Calculations on Ag2CdSiS4 [I-42m] with r2SCAN+rVV10 yield a formation energy per atom of -0.55 eV/atom.

With r2SCAN+rVV10, we obtain for TaOI2Cl [C2/m] a formation energy per atom of -1.53 eV/atom.

With DFT-r2SCAN, we obtain for LaNiMn2N3 [Cmcm] a formation energy per atom of -0.79 eV/atom.

Calculations on LiTl2CuSiTe4 [Ima2] (no spin) with r2SCAN+rVV10 yield a formation energy per atom of -0.35 eV/atom.

With r2SCAN+U+rVV10, we obtain for Cs3FeI5 [I4/mcm] a formation energy per atom of -1.36 eV/atom.

Calculations on NiPd2O5 [P21/c] with r2SCAN+U yield a formation energy per atom of -0.71 eV/atom.

With DFT-r2SCAN, we obtain for LaGaO3 [P21/m] a formation energy per atom of -2.92 eV/atom.

Calculations on NiMnS2 [P-1] with r2SCAN+rVV10 yield a formation energy per atom of -0.61 eV/atom.